Simulation summary

We ran LAK on r2SCAN geometries on an O atom (of a hydroxyl; neighbours In at 2.16 Å (which has 6 O), In at 2.32 Å (6 O), In at 2.48 Å (6 O); H at 0.983 Å; 0.98 Å from the defect) at interstitial H (charge -1; as a hydroxyl; nearest metals In at 2.5 Å, In at 2.5 Å, Zn at 2.5 Å, In at 2.8 Å and In at 3.0 Å) in amorphous indium gallium zinc oxide with an atomic ratio of In:Ga:Zn = 4:1:1 (remark: such values missed their lab check; a learned potential made the glass; metals trap two of the electrons, and in HSE06 such forms are almost never as stable as charge +1; includes a lasting rearrangement of the glass) and found that its oxygen-17 quadrupolar coupling C_Q is -5.85 MHz and its asymmetry parameter η of the electric field gradient tensor is 0.50.
When the reaction Rh(cod)(Cp)* → Rh(cyclo[CCH2CH2CHCHCH2CH2CH])(Cp)* + H* on Rh(211) precovered with 1.1 (Cp) per nm² (1.78 nm² cell, cod: 1,5-cyclooctadiene) is calculated with harmonic transition-state theory on rev-vdW-DF2 (remark: this method missed its lab check on clean surfaces' barriers; may be too fast, as any rise to the separated fragments isn't counted), the base-10 logarithm of the reaction probability per incident gas molecule at 300 °C, if not blocked by the layer is 0.0.
When F on O's site next to In on Sn's site in rutile SnO2 (space group P42/mnm) (charge +1, spin 1/2, about Cs symmetry, nucleus: Sn with 6 O at 2.00 to 2.17 Å, 2.17 Å from the atom with the most spin) is calculated with PBEsol on HSE06 geometries, the Voronoi spin population of the atom is -0.005 electrons.
We ran r2SCAN on a pair made of As incorporated on the Si sublattice and the N interstitial in 4H-silicon carbide (4H polytype, charge +1, C1 symmetry, atom: the defect's N, with 1 C and 2 Si as neighbours) and found that its on-site force constant along the stiffest axis (all other atoms fixed) is 55.1 eV/Å², its second-largest eigenvalue of the single-atom Hessian (all other atoms frozen) is 42.0 eV/Å² and its lowest eigenvalue of the single-atom Hessian (all other atoms frozen) is 6.37 eV/Å².
We ran B3LYP-D4/C-PCM on TS1 (aqueous Si–N cleavage by HF$_{2}$⁻, SiF$_{3}$-N(CH$_{3}$)SiH$_{3}$ cluster model of SiCN) (3 further explicit waters, etchant at 1 mol/L, associative path; at this point: Si-F forms) and found that its r(Si–N_leaving) is 1.680 Å, its abs(ν$_{imag}$) is 44 cm-1, its Si···F distance for the bond being formed is 2.464 Å and its ∠(forming bond, bond to LG) is 80 °.
When a single In atom adsorbed on monolayer MoSe$_{2}$ is calculated with transition-state theory on PBEsol with r2SCAN+rVV10's prefactor (remark: the same calculation in r2SCAN+rVV10 missed its lab check on barriers; only a scale, as the barrier is under 3 kT), the hopping rate per path in the easiest direction at 250 °C is 1.9e+11 s⁻¹ and the hopping rate per path in the easiest direction at 400 °C is 3.2e+11 s⁻¹.
We ran r2SCAN+rVV10 on the band of the skeletal bend at CH bonded to two C and three Mo (the highest in wavenumber of 5 such; one mode per cell) at the reacting site after the step Pt(MeCp)Me3 → Pt(MeCp)Me2* + Me* on bare Mo(110) (1.1 nm² cell) (remark: such values missed their lab check in r2SCAN+rVV10; other bonds also changed, which the equation doesn't show; the product may have lower forms) and found that its harmonic frequency is 679 cm-1.
We ran B3LYP-D4/C-PCM on HF$_{2}$⁻ attack on the Si-O bond of the cluster Si(OH)$_{3}$-OC(O)CH$_{3}$ representing deposited SiO$_{2}$, aqueous phase (3 further explicit waters, etchant at 1 mol/L, associative path) (remark: this method missed its lab check) and found that its Gibbs free energy increase at 25 °C between the two points that define the ωB97M-V barrier is 35.1 kJ/mol.
When a pair made of C incorporated on the O sublattice and La incorporated on the Hf sublattice in monoclinic hafnium oxide (space group P2$_{1}$/c) (charge 0, spin 1/2, on the O site with 4 Hf at a mean 2.20 Å, about C1 symmetry, nucleus: O with 4 Hf at 2.20 to 2.22 Å, 2.7 Å from the atom with the most spin) is calculated with r2SCAN on HSE06 geometries (remark: in a test radical the isotropic part was over 25% off the all-electron value), the ¹⁷O hyperfine coupling (A$_{xx}$ + A$_{yy}$ + A$_{zz}$)/3 is -6.21 MHz and the anisotropic ¹⁷O hyperfine coupling constant b (A∥ = a + 2b) is -2.51 MHz.
We ran r2SCAN on a Zn atom (bonded to 3 O and 1 H; to 3 O without the defect; 1.69 Å from the defect) at an O vacancy with one H 2.2 Å away (charge -1; as H on metal; the missing O was bonded to 2 Ga and 1 Zn; the metals nearest to the vacant site are Ga at 1.2 Å, Zn at 1.9 Å, Ga at 2.4 Å, Ga at 2.7 Å and Zn at 3.1 Å) in amorphous Ga-Zn-O with Ga:Zn = 2:1 (remark: not checked against measurements; a learned potential made the glass; metals trap two of the electrons; without the cell's charged background, about 0.2 eV higher per unit of positive charge; with the core hole its sign may differ) and found that its initial-state chemical shift of the Zn 1s binding energy from its mean in the defect-free film is 0.42 eV and its initial-state zinc 1s core-electron binding energy minus that of the same atom without the defect is -0.26 eV.
We ran rev-vdW-DF2 on an ordered monolayer of the alkyne C12H5F17 (Ge-H* + R-C≡CH → Ge-CH=CHR*, R = 1H,1H,2H,2H-perfluorodecyl) on Ge(111), with one H on each top Ge atom (2.41 molecules per nm², 1 per cell) (remark: not checked against measurements) and found that its reaction energy per molecule relative to the uncoated surface and gas-phase molecules (negative = favorable) is -2.41 eV and its ΔE$_{rxn}$ per unit area (vs uncoated surface + gas, negative if exothermic) is -5.8 eV/nm².
When Sb$_{\mathrm{i}}$ diffusion in tantalum hemicarbide (space group P$\bar{3}$m1) is calculated with optB86b-vdW on r2SCAN geometries (remark: not checked against measurements), the migration barrier within the (001) plane is 3.22 eV, the upper bound on the barrier to 3D long-range migration, E$_{m}$ is 4.05 eV, the dissolution energy of Sb at the rate-limiting saddle point (reference: bulk antimony) is 11.32 eV, the energy of the true interstitial relative to the lowest-energy configuration, in which it occupies a host site is 1.10 eV and the interstitial migration energy E$_{m}$ along a path that never takes a substitutional site is 2.12 eV.